DFT results

| formula | space group | case | method | remark | ΔE$_{B}$(Bi 4f) relative to Bi_Si (q = +1) [eV] |
|---|---|---|---|---|---|
| diamond cubic Si | Fd-3m | Bi on Si's site next to interstitial F, charge 0, atom: Bi with 4 Si at 2.62 to 2.75 Å, part of the defect | HSE06 ΔSCF on r2SCAN geometries | such values missed their lab check, which had only other elements; one k-point can split like atoms by about 0.3 eV; the frozen core may make Bi's shifts too large | -0.64 |